NaScF4 (space group P3) was studied in r²SCAN, where its magnetic moment equals 0.0 Bohr magnetons per atom. U4Os7Ge6 (space group Im-3m) was studied in PBE, where its magnetic moment equals 0.2 Bohr magnetons per atom.